{"formula": "Hf2Si on Si(111), with segregated Mo", "xc": "r²SCAN", "γ_int [J/m^2]": 0.77}
{"formula": "ErSi/Si(001) Schottky contact, with B segregated at the interface", "xc": "r²SCAN", "γ_int [J/m^2]": 1.09}
{"formula": "Mo₃S₄/6H-SiC(0001) Schottky contact", "xc": "r²SCAN", "γ_int [J/m^2]": 2.08}
{"formula": "PtSi/In₂AsP(001) Schottky contact", "xc": "r²SCAN", "γ_int [J/m^2]": 0.69}
{"formula": "CuZn/Si(001) Schottky contact", "xc": "r²SCAN", "γ_int [J/m^2]": 0.96}
{"formula": "Cr/6H-SiC(0001) Schottky contact", "xc": "r²SCAN", "γ_int [J/m^2]": 2.27}
{"formula": "HfIr₃/AlGaSb₂(001) Schottky contact", "xc": "r²SCAN", "γ_int [J/m^2]": 0.83}
{"formula": "CoAl/ZnTe(001) Schottky contact", "xc": "r²SCAN", "γ_int [J/m^2]": 1.15}
{"formula": "V₃Si/InAlP₂(110) Schottky contact", "xc": "r²SCAN", "γ_int [J/m^2]": 0.79}
{"formula": "TiZn3 on GaN(000-1)", "xc": "r²SCAN", "γ_int [J/m^2]": 0.36}
{"formula": "Cr₃Ge/diamond(001) Schottky contact", "xc": "r²SCAN", "γ_int [J/m^2]": 4.93}
{"formula": "YGe/ZnTe(001) Schottky contact", "xc": "r²SCAN", "γ_int [J/m^2]": -0.19}
{"formula": "VPt₃/InGaP₂(001) Schottky contact", "xc": "r²SCAN", "γ_int [J/m^2]": 0.31}
{"formula": "TaPd₂/InGaAs₂(110) Schottky contact", "xc": "r²SCAN", "γ_int [J/m^2]": 0.58}
{"formula": "Ni3B on InAlP2(001)", "xc": "r²SCAN", "γ_int [J/m^2]": 0.54}
{"formula": "Nb/diamond(110) Schottky contact", "xc": "r²SCAN", "γ_int [J/m^2]": 2.97}
{"formula": "Hf₂Au/Ge(110) Schottky contact", "xc": "r²SCAN", "γ_int [J/m^2]": 0.38}
{"formula": "NbPt₂/AlP(001) Schottky contact", "xc": "r²SCAN", "γ_int [J/m^2]": 0.97}
{"formula": "HfW₂/4H-SiC(0001) Schottky contact", "xc": "r²SCAN", "γ_int [J/m^2]": 0.63}
{"formula": "AuGa₂/Ge(001) Schottky contact", "xc": "r²SCAN", "γ_int [J/m^2]": 0.64}
{"formula": "WB2 on Si(110)", "xc": "r²SCAN", "γ_int [J/m^2]": 1.66}
{"formula": "Hf₂Pd/Ge(110) Schottky contact", "xc": "r²SCAN", "γ_int [J/m^2]": 0.17}
{"formula": "RuSb/6H-SiC(0001̄) Schottky contact", "xc": "r²SCAN", "γ_int [J/m^2]": 1.21}
{"formula": "LaSi/Si(001) Schottky contact, with Ba segregated at the interface", "xc": "r²SCAN", "γ_int [J/m^2]": 0.44}
{"formula": "Sc₅Si₃/SiGe(110) Schottky contact", "xc": "r²SCAN", "γ_int [J/m^2]": 0.54}
{"formula": "CaAu₅/Ge(110) Schottky contact", "xc": "r²SCAN", "γ_int [J/m^2]": 0.33}
{"formula": "NbRh/β-Ga₂O₃(001) Schottky contact", "xc": "r²SCAN", "γ_int [J/m^2]": -0.40}
{"formula": "ScZn on ZnTe(001)", "xc": "r²SCAN", "γ_int [J/m^2]": -0.11}
{"formula": "Ti₂AlC/BAs(110) Schottky contact", "xc": "r²SCAN", "γ_int [J/m^2]": -0.09}
{"formula": "MoAl5 on Ge(111)", "xc": "r²SCAN", "γ_int [J/m^2]": 0.93}
{"formula": "Y₂Au/H-terminated diamond(001) Schottky contact", "xc": "r²SCAN", "γ_int [J/m^2]": 1.22}
{"formula": "MoAl5 on 4H-SiC(0001)", "xc": "r²SCAN", "γ_int [J/m^2]": 1.71}